{"formula": "monoclinic Sc3Cd3Sb3SeS2", "sg": "No. 8", "xc": "DFT-LDA", "formation energy [eV/atom]": -0.6}
{"formula": "tetragonal MgBaK2P2", "sg": "No. 115", "xc": "DFT-LDA", "remark": "doubtful: it includes the strain energy of another functional's geometry", "formation energy [eV/atom]": -0.5}
{"formula": "rhombohedral SnMn2CdO6", "sg": "No. 146", "xc": "r2SCAN meta-GGA", "formation energy [eV/atom]": -1.8}
{"formula": "orthorhombic Al2PNbO8", "sg": "No. 65", "xc": "DFT-LDA", "remark": "doubtful: it includes the strain energy of another functional's geometry", "formation energy [eV/atom]": -3.0}
{"formula": "rhombohedral Pd4Mo", "sg": "No. 166", "xc": "HSE06 hybrid DFT", "formation energy [eV/atom]": 0.0}
{"formula": "rhombohedral Mo3NbTa", "sg": "No. 160", "xc": "rev-vdW-DF2", "remark": "doubtful: it includes the strain energy of another functional's geometry", "formation energy [eV/atom]": -0.1}
{"formula": "AlSbO3", "sg": "R3m", "xc": "MACE-MPA-0 (machine-learned potential)", "formation energy [eV/atom]": -2.2}
{"formula": "orthorhombic BiFr4AsP4", "sg": "No. 42", "xc": "r2SCAN meta-GGA", "formation energy [eV/atom]": -0.5}
{"formula": "monoclinic Ru6Al2NbTi3", "sg": "No. 12", "xc": "PET-OMat-S (machine-learned potential)", "formation energy [eV/atom]": -0.7}
{"formula": "Y2Se3", "sg": "C2/c", "xc": "r2SCAN+SOC", "formation energy [eV/atom]": -2.2}
{"formula": "trigonal CGe6Si", "sg": "No. 156", "xc": "HSE06 hybrid DFT", "remark": "doubtful: it includes the strain energy of another functional's geometry", "formation energy [eV/atom]": 0.3}
{"formula": "orthorhombic Sn5Si2C", "sg": "No. 35", "xc": "MACE-MPA-0 (machine-learned potential)", "remark": "doubtful: it relaxed to a cell whose proportions differ from the given one's by over 8%", "formation energy [eV/atom]": 0.3}